DFT (r2SCAN) gives an O atom (bonded to 1 In and 3 Zn; 3.67 Å from the defect) at interstitial H (charge -1; as a hydroxyl; nearest metals In at 2.5 Å, Ga at 2.5 Å, Ga at 2.6 Å, Zn at 2.6 Å and In at 3.1 Å) in amorphous InGaZnO4 with a low mass density of 5.53 g cm⁻³ (remark: such values missed their lab check; a learned potential made the glass; metals trap two of the electrons, and in HSE06 such forms are almost never as stable as charge +1; includes a lasting rearrangement of the glass) a ¹⁷O C_Q of 2.70 MHz and a ηQ of 0.58.

r2SCAN-D4/SMD//B3LYP-D4 predicts that the aqueous cleavage of the Si-N bond of SiCl(OH)2-NHSiH3 (a cluster model of nitride with leftover Cl) by acid hydrolysis with H3O⁺ (explicit solvation by 3 further H2O, 1 mol dm⁻³ etchant, by an associative mechanism) (remark: this method missed its lab check) has a reactant-complex free energy at 25 °C, referenced to the free reactants of 29.4 kJ mol⁻¹, a ΔG‡(TS1) vs. separated reactants (Si–O formation, 25 °C) of 56.6 kJ mol⁻¹, a free-energy difference at 25 °C (first intermediate, an adduct, minus separated reactants) of 30.7 kJ mol⁻¹, a Gibbs free energy of the second transition state (H transfer) relative to the separated reactants at 25 °C of 30.4 kJ mol⁻¹, a free energy of intermediate 2 (an adduct) with respect to the isolated reactants at 25 °C of 6.6 kJ mol⁻¹ and a ΔG‡ for Si-N bond cleavage via TS3 measured from the separated reactants at 25 °C of 35.5 kJ mol⁻¹.

RPBE//r2SCAN+rVV10 predicts that CF3COOH adsorbed on bare Ru(0001) (1.01 nm² cell) (remark: not checked against measurements) has a molecular adsorption energy (negative if bound) of 0.18 eV.

B2GP-PLYP-D3(BJ)//ωB97X-D3(BJ) gives the gas-phase ion-pair formation e⁻ + Sn(NMe2)4 → Sn(NMe2)3⁺ + NMe2⁻ + e⁻ (remark: not checked against measurements) a thermochemical onset at 0 K of 8.16 eV.